Calculated properties

Q: What does r2SCAN on HSE06 geometries give for Co on B's site in BN (space group F-43m) (charge -1, spin 3/2, about Td symmetry, nucleus: Co with 4 N at 1.82 Å, part of the defect and with the most spin) (remark: not checked against measurements)?
A: The quadrupole coupling eQVzz/h of ⁵⁹Co is 0.00 MHz.

Q: What does binary-encounter-Bethe (BEB) theory on G0W0 levels//ωB97X-D3(BJ) give for gaseous MeCpH (name: 1-methylcyclopentadiene) (remark: not checked against measurements)?
A: The total electron-impact ionization cross section at 10 eV is 0.368 Å², the total electron-impact ionization cross section at 12 eV is 0.921 Å², the total electron-impact ionization cross section at 15 eV is 2.48 Å², the total electron-impact ionization cross section at 20 eV is 5.85 Å², the total electron-impact ionization cross section at 30 eV is 10.8 Å² and the total electron-impact ionization cross section at 50 eV is 14.7 Å².

Q: What does B3LYP-D4/C-PCM give for TS3 (TaO(OH)₂-OTaO(OH)₂ + H₃PO₄, Ta–O cleavage path, Ta₂O₅ cluster model, aq.) (4 further explicit waters, etchant at 1 mol/L, a path on which the metal first binds the new group; at this point: H transfer)?
A: The Ta-O distance (bond to the leaving group) is 2.029 Å and the magnitude of the imaginary frequency is 770 cm-1.

Task: estimate the HSE06 ΔSCF on r2SCAN+rVV10 geometries result for a surface O atom (bonded to 2 H and Ta; donating an H bond to O; 2.3 Å below the adsorbate-free surface's top heavy atom) beside the adsorbed product of the step O-H* + O-TaCl4* → (O)2TaCl3* + HCl (earlier: TaCl5 binds at O-H and loses Cl as HCl) on amorphous Ta₂O₅ surface at a coverage of 4.7 OH per nm² (surface coverage 0.79 nm⁻²) (remark: its lab check passed, but had no case like this; one small patch, and a learned potential made the glass; the surface is metastable, as it has a lower form; the product may have lower forms).
Answer: core-level O 1s binding energy (from the vacuum level of the adsorbate-free surface, calibrated to one measured line) 538.80 eV and core-level O 1s binding-energy shift (relative to the substrate's own line) 3.48 eV

Q: What does RPBE//rev-vdW-DF2 give for MoBr4 adsorbed on Si-terminated Mo3Si(110) precovered with 8.9 Si per nm² (1.35 nm² cell) (remark: the same calculation in rev-vdW-DF2 missed its lab check on clean surfaces; an adsorbed state may be short-lived; it may split as it lands)?
A: The change in adsorption energy from the clean surface (positive if weaker) is 0.94 eV.

Task: estimate the transition-state theory on r2SCAN+rVV10 result for the etch step (*Ge)GeH3 + *Ge-H → *Ge + *Ge + GeH4(g) (GeH4 leaving, with a neighbour's H; once the site has reacted with 2 H2) on dimerized Si₀.₅Ge₀.₅(100)-(2×1) with all dimer atoms singly capped by hydrogen (simulation cell of 1.22 nm²) (remark: this method missed its lab check on barriers; one random arrangement of the alloy).
Answer: log10 of the rate constant of crossing the barrier in s⁻¹ (25 °C) -13.4, log10 of the rate constant of crossing the barrier in s⁻¹ (250 °C) -1.7 and log10 of the rate constant of crossing the barrier in s⁻¹ (600 °C) 4.5

Q: What does r²SCAN give for an O atom (bonded to 1 In and 2 Ga; 2.53 Å from the defect) at an O vacancy (charge +2; the missing O was bonded to 2 Ga and 1 Zn; nearest metals Ga at 2.0 Å, Ga at 2.3 Å, Ga at 2.6 Å, Zn at 2.7 Å and In at 3.4 Å) in amorphous In-Ga-Zn oxide (In:Ga:Zn = 1:4:1) (remark: such values missed their lab check; a learned potential made the glass; includes a lasting rearrangement of the glass)?
A: The quadrupole coupling C_Q of ¹⁷O is 4.82 MHz and the field-gradient asymmetry η is 0.62.

Q: What does RPBE on rescaled r2SCAN geometries give for bromine trapped by the nickel vacancy in Ni1 Si1 (space group Pnma) (5 Ni and 3 Si around Br, one Si hop giving V_Si + Si_Ni, vacancy E_f included, relative to Br in Br₂(g) and removed Ni in its elemental phase) (remark: not checked against measurements)?
A: The solution energy (without zero-point energy) is 5.44 eV and the solution energy (with zero-point energy from r2SCAN) is 5.46 eV.

Q: What does HSE06 on r2SCAN geometries give for a Ga atom (bonded to 5 O; 3.48 Å from the defect) at an O vacancy with one H 2.1 Å away (charge -1; as H on metal; the missing O was bonded to 1 In and 2 Ga; the metals nearest to the vacant site are Ga at 1.4 Å, In at 1.7 Å, Ga at 2.5 Å, Ga at 3.4 Å and Ga at 3.4 Å) in indium gallium oxide (amorphous, 1 In per 1 Ga) (remark: such values missed their lab check; a learned potential made the glass; the structure isn't a minimum in HSE06; metals trap two of the electrons, and in HSE06 such forms are almost never as stable as charge +1)?
A: The quadrupole coupling C_Q of ⁷¹Ga is 25.3 MHz.

Task: estimate the r2SCAN + T-matrix and Boltzmann transport result for Ga on Zn's site in zinc-blende ZnSe (space group F-43m) (charge +1, no free-carrier scattering, 1e20 defects/cm³, 300 K, relaxation-time approximation) (remark: this method missed its lab check on dopants that give free carriers; the defect's scattering is probably a little low).
Answer: phonon frequency (below which 50% of the heat is carried) 1.4 THz and phonon mean free path (below which 50% of the heat is carried) 120 nm

Q: What does GGA-PBEsol give for a 5-atom Rh cluster on bare hexagonal La₂O₃(0001) (lowest-energy structure found, unreacted with the surface) (remark: the same calculation in r2SCAN+rVV10 missed its lab check)?
A: The binding energy per atom against isolated adatoms (positive if bound) is 1.46 eV, the energy to detach one atom as an isolated adatom is 2.32 eV, the energy per atom relative to the bulk metal is 2.11 eV, the binding energy per atom against free atoms (positive if bound) is 4.57 eV and the energy to split into adsorbed clusters of 3 and 2 atoms is 3.81 eV.

Task: estimate the ωB97X-D3(BJ) result for the product complex of the gas-phase ligand exchange Ru(acac)2(CO)2 + AlCl3 → Ru(acac)Cl(CO)2 + Al(acac)Cl2 (singlet; acac: acetylacetonate).
Answer: Ru-O distance (bond that the reaction breaks) 4.14 Å, Ru-O Mayer bond order (bond that the reaction breaks) 0.00, Al-Cl distance (bond that the reaction breaks) 2.69 Å, Al-Cl Mayer bond order (bond that the reaction breaks) 0.34, Ru-Cl distance (bond that the reaction forms) 2.39 Å and Ru-Cl Mayer bond order (bond that the reaction forms) 0.67